Simulation summary

Calculations on the elementary step HCHO* → HCO* + H* on Mo(110) precovered with 2.3 cyclopentadienyl groups per nm² (1.75 nm² cell) with harmonic transition-state theory on RPBE//rev-vdW-DF2 (remark: any barrier to entering the layer is left out) yield a log10 of the reactive sticking probability at 300 °C, assuming no blocking by the layer of 0.0.

With harmonic transition-state theory on optB88-vdW//rev-vdW-DF2, we obtain for Ru(dmbd)(CO)3* → Ru(CO)3* + dmbd* on Ru(10-15) with 5.9 CO nm⁻² preadsorbed (1.69 nm² cell, dmbd: 2,3-dimethylbutadiene) (remark: the same calculation in rev-vdW-DF2 missed its lab check on clean surfaces' barriers; any barrier to entering the layer is left out; no saddle was found on the path; may be too fast, as any rise to the separated fragments isn't counted) a log10 of the reactive sticking probability at 300 °C, assuming no blocking by the layer of 0.0.